Formula, Symmetry, Case, Theory, Remark, Result
SnGe4S2Se3, R3m, "(11-20) surface, 5.9 Å film", PBEsol, "doubtful: the cells may differ in a second way, such as a distortion that only some of them made, so their differences needn't come from the stated change", ionisation energy 4.70 eV
IrCo, "R-3m, rhombohedral", "(0001) facet, 8.3-Å-thick slab", HSE06, -, net spin moment 1.44 Bohr magnetons per atom
VPt2S4Te2, C2/m, "sheet, 2 layers", rVV10, -, energy of cleavage 0.42 J/m^2
BaPdN, "P4_2/mmc, tetragonal", -, LDA, -, N(E) within ~0.4 eV of EF 0.433 states/eV per atom
Cu4MnNiGe2S8, "Amm2, orthorhombic", -, WC, -, net spin moment 0.34 Bohr magnetons per atom
Pb4SnSe4Te, "Cm, monoclinic", -, r2SCAN, -, cell length a 7.615 Å; b-axis lattice constant 4.396 Å; c-axis length 18.12 Å
orthorhombic V2O5, "Pmmn, orthorhombic", "Mn at the vanadium position, on 1 of 8 sublattice sites", r2SCAN+rVV10, -, net spin magnetic moment per cell 2 μB
Ti2SbTe2, "R-3m, rhombohedral", "two-dimensional structure, 1 ML", r2SCAN+SOC, -, computed energy band gap 0.00 eV
wolframite-type MgMoO4, P2/c, "(001) surface, 4.9 Å film", PBEsol, -, electron affinity χ 4.01 eV
RhPCl2, "P3m1, trigonal", -, rVV10, -, E_f -0.87 eV per atom
BaCu2Al, "P6_3/mmc, hexagonal", "(10-10) facet, 11.1-Å-thick slab", r2SCAN+SOC, -, surface energy 1.09 J/m^2
NbVRu2, "P4/mmm, tetragonal", "(110) facet, 8.2-Å-thick slab", MS-B86bl, -, WF 4.53 eV
L12 PdCu3, Pm-3m, "Fe substituting for Cu, 1 in 24", PBEsol, -, N(E) within ~0.4 eV of EF 0.404 states/eV per atom; spin polarisation of the electronic states near the Fermi level -16.54 %; net spin magnetic moment per cell 3.855 μB; maximum site-projected spin moment 3.118 μB
Zr2Ti3RuN6, C2/m, -, PET-OMat-S (machine-learned potential), -, bulk elastic modulus 246 GPa
Ca2In2Bi3, -, "(001) thin film, approximately 10 Å in thickness, {0001}-oriented in the parent hexagonal frame, cadmium in place of the outermost indium", HSE06, -, WF 5.02 eV
HfZrIr4Zn2, I-4m2, -, PBEsol, -, mean atomic volume 15.3 Å3/atom